According to ωB97M-V//ωB97X-D3(BJ), the gas-phase dissociative ionization e⁻ + SnCpMe3 → SnCpMe2⁺ + CH3 + 2 e⁻ (remark: not checked against measurements) has a thermochemical threshold at 0 K of 8.83 eV.

According to r2SCAN-D4//ωB97X-D3(BJ), the gas-phase dissociative ionization e⁻ + ZnEtCl → ZnCl⁺ + C2H5 + 2 e⁻ (remark: not checked against measurements) has a thermochemical threshold at 0 K of 11.86 eV.

At the ωB97M-V//ωB97X-D3(BJ) level, the gas-phase dissociative electron attachment e⁻ + Pt(MeCp) → Pt⁻ + MeCp (remark: not checked against measurements) shows a thermochemical threshold at 0 K of 0.60 eV.

According to ωB97M-V//ωB97X-D3(BJ), the formation of the HCOF⁺/H⁻ ion pair in electron collisions with free CH2FO molecules (parent molecule: fluoromethoxy radical) (remark: not checked against measurements) has a thermochemical threshold at 0 K of 11.88 eV.

At the B2GP-PLYP-D3(BJ)//ωB97X-D3(BJ) level, the gas-phase dissociative electron attachment e⁻ + InMe(NHtBu) → InMe + NHtBu⁻ (remark: not checked against measurements) shows a thermochemical threshold at 0 K of 0.66 eV.

At the B2GP-PLYP-D3(BJ)//ωB97X-D3(BJ) level, the gas-phase dissociative ionization e⁻ + SOI2 → SOI + I⁺ + 2 e⁻ (remark: not checked against measurements) shows a thermochemical threshold at 0 K of 11.32 eV.

At the PBE0-D3(BJ)//ωB97X-D3(BJ) level, the gas-phase dissociative ionization e⁻ + Rh(hfac)(C2H4) → Rh(hfac) + C2H4⁺ + 2 e⁻ (hfac: hexafluoroacetylacetonato) (remark: not checked against measurements; a ground state's spin is unsure) shows a thermochemical threshold at 0 K of 12.06 eV.

According to PBE0-D3(BJ)//ωB97X-D3(BJ), the electron-attachment-induced fragmentation of vapor-phase TiClBr2 into TiClBr⁻ and neutral Br (remark: not checked against measurements; a ground state's spin is unsure) has a thermochemical threshold at 0 K of 2.37 eV.

At the PBE0-D3(BJ)//ωB97X-D3(BJ) level, the gas-phase dissociative electron attachment e⁻ + GeCl3(NC4H8) → GeCl3 + NC4H8⁻ (ligand: pyrrolidino) (remark: not checked against measurements) shows a thermochemical threshold at 0 K of 2.46 eV.

According to PBE0-D3(BJ)//ωB97X-D3(BJ), the electron-attachment-induced fragmentation of vapor-phase CrO2H2 into CrO2H⁻ and neutral H (remark: not checked against measurements; the double hybrid and the other functionals disagree) has a thermochemical threshold at 0 K of -1.12 eV.

According to B2GP-PLYP-D3(BJ)//ωB97X-D3(BJ), the gas-phase dissociative ionization e⁻ + BEtCl → BCl⁺ + C2H5 + 2 e⁻ (remark: not checked against measurements) has a thermochemical threshold at 0 K of 12.42 eV.

According to CCSD(T)//ωB97X-D3(BJ), the gas-phase dissociative electron attachment e⁻ + BH2(NHMe) → BH(NHMe) + H⁻ (remark: not checked against measurements) has a thermochemical threshold at 0 K of 3.80 eV.